Computed values

The reaction O-H* + MoCl5 → O-MoCl4* + HCl at a full inhibitor layer of (3-aminopropyl)triethoxysilane (bound by APTES + H* → SiC7H18NO2* + C2H6O; 1.4 per nm²), less one molecule per cell, on a-SiO₂ with an OH site density of 4.1 sites/nm² (1.45 nm² slab cell, gas phase at 10 Pa) was studied in transition-state theory on optB88-vdW//r²SCAN+rVV10 (remark: not checked against measurements; an unconfirmed saddle; one patch of a glass that a learned potential made; the separated products may be too high; the slab has a lower form; with estimated vibrations), where its log10(net TOF / s⁻¹) at 250 °C, without competing reactions equals 3.0, its log10(net TOF / s⁻¹) at 400 °C, without competing reactions equals 2.9 and its log10(net TOF / s⁻¹) at 550 °C, without competing reactions equals 2.2.